| Compound | Space group | System | Functional | D(E) averaged from about 0.2 eV below to about 0.2 eV above E_F [states/eV per atom] |
|---|---|---|---|---|
| La3Pt4Ge2 | C2/m | (001) surface, 16.5 Å film | r²SCAN | 0.559 |